Computed values

Formula; System; Functional; CBM depth below vacuum [eV]
anti-K2NiF4-type Sr4P2O(101) surface; Sr termination above P, from the bulk band edges; HSE; 0.87